* AlN in the amorphous state, one Kr atom, solute at rest in its lowest-energy site in one amorphous cell, centred 0.79 Å from the nearest atom of the solute-free host, minimum solute–host separation r(Kr–Al) = 2.55 Å: r2SCAN+rVV10 (remark: a learned potential made the glass; bonds of the glass change) harmonic wavenumber of the guest with the glass held still (highest mode) 210 cm-1, harmonic wavenumber of the guest with the glass held still (2nd highest mode) 140 cm-1, harmonic wavenumber of the guest with the glass held still (3rd highest mode) 120 cm-1
* a-SiOCN (11 at.% H, Si₄₀O₄₀N₁₈C₁₀H₁₄ supercell), one CH4 molecule, site of lowest insertion energy in one supercell, nearest atom of the unperturbed glass 2.76 Å from its center, tightest contact H–H 2.38 Å, thermal motion neglected: r2SCAN+rVV10 (remark: the glass is a bond-switching model) harmonic wavenumber of the guest with the glass held still (highest mode) 3140 cm-1, harmonic wavenumber of the guest with the glass held still (2nd highest mode) 3130 cm-1, harmonic wavenumber of the guest with the glass held still (3rd highest mode) 3120 cm-1, harmonic wavenumber of the guest with the glass held still (4th highest mode) 3010 cm-1, harmonic wavenumber of the guest with the glass held still (5th highest mode) 1540 cm-1, harmonic wavenumber of the guest with the glass held still (6th highest mode) 1540 cm-1
* fluorinated silicate glass (SiOF) containing 7 at.% F (Si₃₆F₈O₆₈ cell), one Kr atom, at the top of the barrier in one periodic cell's bottleneck, closest contact 2.87 Å between Kr of the gas and F of the glass, opening centred 2.34 Å from the nearest atom of the undisturbed structure: r2SCAN+rVV10 (remark: the glass is a bond-switching model) harmonic wavenumber of the guest with the glass held still (highest mode) 130 cm-1, harmonic wavenumber of the guest with the glass held still (2nd highest mode) 100 cm-1
* amorphous SiO₂ structure of typical density obtained via bond-switching moves, one triplet O2 molecule, at one cell's bottleneck, in a ring of 7 Si and 7 O atoms, centred 2.46 Å from the nearest atom of the undisturbed glass, closest contact O to O 2.52 Å, at the transition state: r2SCAN+rVV10 (remark: the glass is a bond-switching model; the search can miss sites where the gas takes an electron or reacts) harmonic wavenumber of the guest with the glass held still (highest mode) 1620 cm-1, harmonic wavenumber of the guest with the glass held still (2nd highest mode) 260 cm-1, harmonic wavenumber of the guest with the glass held still (3rd highest mode) 230 cm-1, harmonic wavenumber of the guest with the glass held still (4th highest mode) 180 cm-1, harmonic wavenumber of the guest with the glass held still (5th highest mode) 180 cm-1
* a-SiC:H with 42 at.% H (modeled as Si₄₀C₄₄H₆₀), one NH3 molecule, site of lowest insertion energy in one supercell, nearest atom of the unperturbed glass 2.28 Å from its center, tightest contact H–H 1.97 Å, thermal motion neglected: r2SCAN+rVV10 (remark: the glass is a bond-switching model) harmonic wavenumber of the guest with the glass held still (7th highest mode) 310 cm-1, harmonic wavenumber of the guest with the glass held still (8th highest mode) 250 cm-1, harmonic wavenumber of the guest with the glass held still (9th highest mode) 220 cm-1, harmonic wavenumber of the guest with the glass held still (10th highest mode) 180 cm-1, harmonic wavenumber of the guest with the glass held still (11th highest mode) 150 cm-1, harmonic wavenumber of the guest with the glass held still (12th highest mode) 130 cm-1
* amorphous silicon oxycarbide with 9% C and no H (modelled as Si42C10O64), one Kr atom, at one cell's lowest site, centred 3.57 Å from the nearest atom of the undisturbed glass, closest contact Kr to O 3.57 Å, at rest: r2SCAN+rVV10 (remark: the glass is a bond-switching model) harmonic wavenumber of the guest with the glass held still (highest mode) 40 cm-1, harmonic wavenumber of the guest with the glass held still (2nd highest mode) 30 cm-1, harmonic wavenumber of the guest with the glass held still (3rd highest mode) 20 cm-1
* Al₂SiO₅ in the amorphous state, one triplet O2 molecule, at one cell's bottleneck, in a ring of 4 Al, 2 Si and 6 O atoms, centred 1.77 Å from the nearest atom of the undisturbed glass, closest contact O to O 2.41 Å, at the transition state: r2SCAN+rVV10 (remark: a learned potential made the glass; the search can miss sites where the gas takes an electron or reacts) harmonic wavenumber of the guest with the glass held still (highest mode) 1570 cm-1, harmonic wavenumber of the guest with the glass held still (2nd highest mode) 320 cm-1, harmonic wavenumber of the guest with the glass held still (3rd highest mode) 300 cm-1, harmonic wavenumber of the guest with the glass held still (4th highest mode) 250 cm-1, harmonic wavenumber of the guest with the glass held still (5th highest mode) 180 cm-1
* ZrO₂ in the amorphous state, one Ar atom, solute at rest in its lowest-energy site in one amorphous cell, centred 2.24 Å from the nearest atom of the solute-free host, minimum solute–host separation r(Ar–O) = 2.59 Å: r2SCAN+rVV10 (remark: a learned potential made the glass) harmonic wavenumber of the guest with the glass held still (highest mode) 260 cm-1, harmonic wavenumber of the guest with the glass held still (2nd highest mode) 190 cm-1, harmonic wavenumber of the guest with the glass held still (3rd highest mode) 120 cm-1